Computed values

| Formula | Symmetry | System | Method | Result |
|---|---|---|---|---|
| Y$_{6}$ZrO$_{12}$ | R-3, no. 148 | - | DFT (r2SCAN) | mean phonon frequency (Y) 187 cm-1; mean phonon frequency (Zr) 221 cm-1; mean phonon frequency (O) 388 cm-1 |
| BaTa$_{2}$O$_{6}$ | C2/m, no. 12 | at 300 K | DFT (r2SCAN) | median speed (heat carriers along the worst direction) 1.4 km/s; median lifetime (heat carriers along the worst direction) 16 ps |
| FeTa$_{2}$S$_{6}$ | Cm, no. 8 | at 300 K | r2SCAN+rVV10 | lattice thermal conductivity 23 W/(m K); isotopically pure lattice thermal conductivity 23 W/(m K); lattice thermal conductivity in 100 nm grains 8.6 W/(m K); lattice thermal diffusivity 12 mm²/s; isochoric heat capacity 1.94 MJ/(m³ K); heat capacity weighted anharmonic linewidth percent of frequency 0.53 |
| SrAl$_{2}$GeO$_{6}$ | C2/c, no. 15 | - | DFT (r2SCAN) | rms displacement at 298 K (Sr, a) 0.119 Å; rms displacement at 298 K (Sr, b) 0.111 Å; rms displacement at 298 K (Sr, c) 0.084 Å; rms displacement at 298 K (Al, a) 0.084 Å; rms displacement at 298 K (Al, b) 0.084 Å; rms displacement at 298 K (Al, c) 0.074 Å |